Simulation summary

Within rev-vdW-DF2, outward oxygen transport at the (111)-oriented rhodium surface (the most weakly bound atom of an adsorbed layer of 14.2 O atoms/nm² (8 per cell), with the others left on the surface, from its most stable site up to 2.15 Å deep to that on the surface) (remark: not checked against measurements; the saddle leads to a state with a displaced host atom) is found to have an overall barrier (without zero-point energy) of 1.13 eV, a zero-point correction to the barrier of -0.08 eV and a rate prefactor (300 °C) of 1.8e+13 s⁻¹. The oxygen-fluorine pair (O_i–F_C) in 4H-silicon carbide (4H polytype, charge 0, Cs symmetry, local vibrational mode: the only one, an asymmetric Si-O-Si stretch) was studied in HSE06 at r²SCAN's lattice (remark: may lie within the host's longitudinal optical band), where its harmonic wavenumber (96-site cell, one k-point) equals 1019 cm-1. An O atom (bonded to 3 In; 3.71 Å from the defect) at interstitial H (charge -1; as a hydroxyl; nearest metals Zn at 2.6 Å, Zn at 2.6 Å, In at 2.7 Å, In at 2.7 Å and Zn at 3.0 Å) in amorphous In-Zn oxide (In:Zn = 1:1) was studied in LAK on r²SCAN geometries (remark: such values missed their lab check; a learned potential made the glass; it may ionize in a larger cell; metals trap two of the electrons, and in HSE06 such forms are almost never as stable as charge +1; includes a lasting rearrangement of the glass), where its quadrupole coupling C_Q of ¹⁷O equals 4.39 MHz. the reaction [Co(C3H4N2)2(H2O)4]²⁺ ⇌ [Co(C3H4N2)2(OH)(H2O)3]⁺ + H⁺ in aqueous solution (ligand, in any protonation state: pyrazole) was studied in ωB97M-V/SMD//B3LYP-D4 with 12 explicit outer waters (remark: this method missed its lab check; the method's mean absolute error on like measurements is 1.6 log units), where its pKa at 25 °C equals 10.5 and its standard Gibbs energy of reaction at 25 °C equals 59.9 kJ/mol. the aqueous ligand substitution [Co(C2H7NO)(H2O)4]³⁺ + C2H7NO → [Co(C2H7NO)2(H2O)2]³⁺ + 2 H2O (ligand, in any protonation state: ethanolamine) was studied in r²SCAN-D4/SMD//B3LYP-D4 with 12 explicit outer waters (remark: the same calculation in ωB97M-V/SMD missed its lab check; the method's mean absolute error on like measurements is 2.9 log units), where its log10 of the binding constant at 25 °C equals 11.8. Within harmonic transition-state theory on rev-vdW-DF2, the splitting of surface-bound AlI3 into surface-bound AlI2 and I on the Al/Rh-terminated (110) face of RhAl already carrying 5.9 adsorbed chlorine atoms per square nanometer (1.01 nm² cell) (remark: this method missed its lab check on clean surfaces' barriers; an adsorbate has partly split; a ligand has nearly left the adsorbed molecule; the saddle has no imaginary mode on a rigid slab; may be too fast, as any rise to the separated fragments isn't counted) is found to have a log10 of the forward rate constant in s⁻¹ (200 °C) of 8.6, a log10 of the forward rate constant in s⁻¹ (300 °C) of 9.3 and a log10 of the forward rate constant in s⁻¹ (400 °C) of 9.7. Within r²SCAN+rVV10, one N atom on free-standing monolayer h-BN with a four-atom hole (one N and its three neighbours) whose 6 rim atoms each carry one H (where it lands) (remark: bonds of the sheet break open) is found to have a distance from the sheet's mid-plane of 1.04 Å, a Bader charge of N of -0.90 e, a magnetic moment in the PAW sphere of N of 0.39 μB, a shortest distance from the guest N to the sheet's N of 1.32 Å, a shortest distance from the guest N to the sheet's B of 1.43 Å and a largest displacement of an atom of the sheet of 2.02 Å. Within r²SCAN with HSE06 band edges, a niobium atom occupying an yttrium lattice site (Nb_Y) in rhombohedral yttrium oxyfluoride (R-3m) (remark: such peaks were too low in GaN) is found to have an emission peak if radiative (hole capture at charge +1) of 2.54 eV. Within r2SCAN, ZnO (P63mc) with Ti on 1.39% of the Zn sites (5.9×10²⁰ cm⁻³) (periodic array of neutral dopants, at the undoped r2SCAN lattice, no spin-orbit coupling) (remark: not checked against measurements) is found to have a Fermi level above the conduction band edge (undoped host with as many electrons in jellium) of 1.222 eV. Cu migration by the vacancy mechanism in NiSi2 (Fm-3m) (on Ni's site, paired with a vacancy of Ni) was studied in r2SCAN (remark: this method missed its lab check; an upper bound), where its activation energy of diffusion at a fixed vacancy concentration equals 3.30 eV. An O atom (neighbours Zn at 1.85 Å (which has 4 O), Zn at 1.87 Å (4 O), Zn at 1.89 Å (4 O)) in amorphous In-Zn oxide (In:Zn = 1:3) (defect-free, quenched sample 6, 1 eV broadening, energy scale calibrated to ZnO's measured peak) was studied in r²SCAN with a full core hole (remark: such values missed their lab check; a learned potential made the glass), where its onset of the O K-edge absorption (where the cross-section reaches 0.25 Mb) equals 531.69 eV, its centroid of the O K-edge absorption (over 528 to 548 eV) equals 539.02 eV, its peak energy of the O K-edge absorption (1st of 3 peaks) equals 534.1 eV, its peak energy of the O K-edge absorption (2nd of 3 peaks) equals 537.1 eV and its peak energy of the O K-edge absorption (3rd of 3 peaks) equals 543.4 eV. Within RPBE//rev-vdW-DF2, AlHF* → AlH* + F* on Pt(111) (remark: the saddle has no imaginary mode on a rigid slab) is found to have an activation barrier from the adsorbed reactant of 1.75 eV. The zirconium-nitrogen pair (Zr_La–N_O) in A-lanthana (charge 0, on the O site with 4 La at 2.37 to 2.45 Å, atom: Zr with 1 N at 1.97 Å and 3 O at 2.05 Å, part of the defect) was studied in HSE06 ΔSCF on r²SCAN geometries (remark: such values missed their lab check, which had only other elements), where its core-level Zr 3d binding-energy shift (relative to Zr on La's site at charge +1) equals -0.94 eV. Within HSE06, a tantalum atom occupying an aluminum lattice site (Ta_Al) in α-aluminum oxide (charge -1, spin 3/2, about C3 symmetry, nucleus: Al with 6 O at 1.84 to 2.01 Å, 3.51 Å from the atom with the most spin, mean of 3 alike) (remark: the isotropic part lacks core polarization) is found to have an isotropic ²⁷Al hyperfine coupling a of 8.30 MHz and an axial ²⁷Al hyperfine coupling b (A∥ = a + 2b) of 0.68 MHz. Within HSE06, the magnesium-beryllium pair (Mg_C–Be_C) in C (carbon) (Fd-3m) (charge 0, spin 1, about C3v symmetry, nucleus: Mg with 1 Be at 1.90 Å and 6 C at 2.00 to 2.18 Å, part of the defect, 2.0 Å from the atom with the most spin) is found to have a quadrupole coupling eQVzz/h of ²⁵Mg of -17.4 MHz, a field-gradient asymmetry η of 0.00, a net spin on the atom (in its Voronoi cell) of 0.095 electrons, a net s spin on the atom (in its PAW sphere) of -0.010 electrons, a net p spin on the atom (in its PAW sphere) of 0.034 electrons and a net d spin on the atom (in its PAW sphere) of 0.036 electrons. The reaction Sb(CH3)3(g) → Sb(CH3)2* + CH3* (dissociative adsorption; Sb(CH3)2 goes to the P atom and CH3 to the In atom) at two bonded surface atoms (bare In and bare P) on clean InP(110) (1.47 nm² cell) was studied in r²SCAN+rVV10 (remark: its k-points omit Γ, so the gap may be too wide), where its calculated gap of the thin slab with its surface states (before the step) equals 1.96 eV, its calculated gap of the thin slab with its surface states (at the transition state) equals 1.43 eV and its calculated gap of the thin slab with its surface states (with the products adsorbed) equals 1.96 eV. The etch step *HfF4 + HCl(g) → *HfF4-Cl + H (on 1 O), where Cl is shared with Hf (HCl splitting its H-Cl bond) on F-covered amorphous HfO2 (6.7 F atoms/nm²) (at a site where one Hf atom starts bonded to O at 1.96, O at 2.03, O at 2.03, F at 2.16, F at 2.18, F at 2.25, F at 2.43 Å, 1.19 nm² cell) was studied in ωB97M-V//r²SCAN+rVV10 (remark: not checked against measurements; a barrierless path may exist; a higher saddle may lie on the way; one patch of a glass that a learned potential made; one site of one small amorphous model; other bonds change too; the product isn't quite the equation's; the saddle covers only a later part of the step; the saddle covers only part of the step; the saddle may be that of another motion; the surface is metastable, as it has a lower form), where its reverse barrier equals 0.59 eV. An O atom (bonded to 2 In, 1 Ga and 1 Zn; 3.22 Å from the defect) at an O vacancy holding one H (charge +1; as H on metal; the missing O was bonded to 3 In and 1 Zn; nearest metals In at 2.1 Å, In at 2.2 Å, Zn at 2.6 Å, In at 2.7 Å and Zn at 2.9 Å) in amorphous indium gallium zinc oxide with an atomic ratio of In:Ga:Zn = 3:1:1 was studied in LAK on r²SCAN geometries (remark: such values missed their lab check; a learned potential made the glass), where its quadrupole coupling C_Q of ¹⁷O equals -1.98 MHz. the reaction Ti(N(CH3)2)3(Cp)* → Ti(N(CH3)2)2(Cp)* + N(CH3)2* on Si-terminated C54-TiSi2(111) precovered with 8.8 Si per nm² (1.82 nm² cell) was studied in harmonic transition-state theory on RPBE//rev-vdW-DF2 (remark: the surface itself rearranges; the search may have missed a lower arrangement of the layer; may be too fast, as any rise to the separated fragments isn't counted; the reactant is unbound in this method, so this means little), where its log10 of the forward rate constant in s⁻¹ (200 °C) equals 6.0, its log10 of the forward rate constant in s⁻¹ (300 °C) equals 7.1 and its log10 of the forward rate constant in s⁻¹ (400 °C) equals 8.0. Within PBEsol on r²SCAN geometries, the recoil ejection of WH from the surface of (110) surface of tungsten, initially bare, with 21.2 hydrogen atoms added per square nanometer (kick along the outward normal to the group WH as a whole with ligands that it shared with its neighbours, which has 10 W-W, 3 W-H and 1 H-W bonds to the surface and whose W lies 1.21 Å below the highest atom, 0.85 nm² cell at 0 K) (remark: the same calculation in r2SCAN missed its lab check on differences between elements' cohesive energies) is found to have a frozen-atom removal energy (to take neutral WH far away with every atom frozen) of 12.69 eV. Within HSE06 (partly with r²SCAN force constants) + T-matrix, a carbon atom occupying a tin lattice site (C_Sn) in rutile stannic oxide (P42/mnm) (neutral, C relaxed off the site, like an interstitial beside a vacancy) (remark: not checked against measurements) is found to have a lowest resonant phonon-scattering frequency (sharp or broad, from the scattering phase shifts) of 2.9 THz. The V_O–Cl complex in RuO2 (ruthenium(IV) oxide) (P42/mnm) was studied in RPBE on rescaled r²SCAN geometries (remark: not checked against measurements; run without spin, though r2SCAN would give the crystal moments), where its log10 of the vacancies per host atom needed to trap half of the Cl (100 °C) equals -78.6, its log10 of the vacancies per host atom needed to trap half of the Cl (400 °C) equals -43.5 and its log10 of the vacancies per host atom needed to trap half of the Cl (800 °C) equals -27.2. Pca2₁ ZrO2 with 6.25% Sr on cation sites, compensated by vacancies on 3.12% of O sites ((111) film at 0% biaxial strain, one quasi-random Zr30Sr2O62 cell, lowest unconstrained path found for polarization reversal in 32 formula units) was studied in r²SCAN+rVV10 (remark: not checked against measurements), where its switching barrier equals 23.4 meV per formula unit. Within binary-encounter-Bethe (BEB) theory on G0W0 levels//ωB97X-D3(BJ), gaseous n-Si4H10 (name: tetrasilane) (remark: not checked against measurements) is found to have a total electron-impact ionization cross section at 100 eV of 16.6 Å², a total electron-impact ionization cross section at 200 eV of 12.1 Å², a total electron-impact ionization cross section at 500 eV of 6.58 Å² and a total electron-impact ionization cross section at 1000 eV of 3.87 Å². Within r²SCAN-D4//ωB97X-D3(BJ), the gas-phase adduct of IrCl(CO)2 with CH3OH preceding oxidative addition to form IrH(CH3O)Cl(CO)2 (singlet) (remark: not checked against measurements) is found to have an enthalpy at 298 K relative to the separated reactants of -117.2 kJ/mol. the association complex formed by HfH2(CH3O)2 and AlH3 in the gas phase before they exchange ligands to yield HfH3(CH3O) and AlH2(CH3O) (singlet) was studied in PW6B95-D3(BJ)//ωB97X-D3(BJ) (remark: not checked against measurements), where its enthalpy at 298 K relative to the separated reactants equals -154.9 kJ/mol. Within rev-vdW-DF2, the reaction Zr(cyclo[CCHCHCHCH])(CH3)2(Cp)* → Zr(CH3)2(Cp)* + cyclo[CCHCHCHCH]* on Al-terminated D023-ZrAl3(110) (remark: this method missed its lab check; no saddle was found on the path) is found to have an energy of the proposed path's top above the adsorbed reactant of 0.17 eV. Within r²SCAN ΔSCF, the lithium-beryllium pair (Li_i–Be_Ga) in GaN (gallium(III) nitride) (charge 0, atom: Be with 4 N at 1.70 to 1.97 Å and 1 Li at 2.10 Å, part of the defect) (remark: such values missed their lab check, which had only other elements) is found to have a core-level Be 1s binding-energy shift (relative to Be on Ga's site at charge -1) of 0.69 eV. Within r²SCAN+rVV10, an m-Hf0.5Zr0.5O2 (111) slab in vacuum (P21/c, 6 cation layers) (Hf and Zr in alternate planes, bare, doped with 2 Gd for Hf and 1 O vacancy per 49 Å² cell, dopants in the outermost cation layer) (remark: not checked against measurements) is found to have a solution energy (taking up bixbyite Gd2O3 and giving off monoclinic HfO2) of -0.436 eV per Gd and a change on doping in the vacuum-level step (face near the dopants minus far face) of -0.34 eV. An O atom (bonded to C and Ga; accepting 2 H bonds from O) of intact adsorbed GaMe2(OiPr) on α-cristobalite SiO2(101) surface with 4.9 single silanol groups per nm² (coverage 0.61 per nm²) was studied in HSE06 ΔSCF on r²SCAN+rVV10 geometries (remark: its lab check passed, but had no case like this), where its core-level O 1s binding energy (from the vacuum level of the adsorbate-free surface, calibrated to one measured line) equals 536.77 eV and its core-level O 1s binding-energy shift (relative to the substrate's own line) equals -1.18 eV. Within LAK on r²SCAN geometries, an O atom (bonded to 3 Ga; 2.75 Å from the defect) at interstitial H (charge -1; as H on metal; nearest metals In at 1.9 Å, Ga at 1.9 Å, Zn at 2.0 Å, Ga at 3.1 Å and Ga at 3.3 Å) in amorphous indium gallium zinc oxide with an atomic ratio of In:Ga:Zn = 1:3:2 (remark: such values missed their lab check; a learned potential made the glass; usually not the lowest form at this charge) is found to have a quadrupole coupling C_Q of ¹⁷O of 5.45 MHz. Within PBE0-D3(BJ)/SMD//B3LYP-D4, the aqueous cleavage of the In-O bond of In(OH)2(H2O)-OZn(OH)(H2O)2 (a cluster model of an oxide of In, Ga, Zn or Sn, such as IGZO or ITO) by acid hydrolysis with H3O⁺ (3 further explicit waters, etchant at 1 mol/L, hydrolysis) (remark: this method missed its lab check; includes the metal's uptake of water; the metal may hold too few waters; forms with a further bridge, which can be much lower, were left out) is found to have a Gibbs energy of the reactant complex relative to the separated reactants (25 °C) of -41.4 kJ/mol and a Gibbs energy of the transition state relative to the separated reactants (In-O breaks and H transfer, 25 °C) of -10.8 kJ/mol.